Within r2SCAN+rVV10, Ba1 Mg1 P1 Sb1 Sr1 [Cmc2$_{1}$, no. 36] is found to have a mean force-constant self-term for Ba of 63 N/m, a mean force-constant self-term for Sr of 77 N/m, a mean force-constant self-term for Mg of 73 N/m, a mean force-constant self-term for Sb of 84 N/m and a mean force-constant self-term for P of 86 N/m.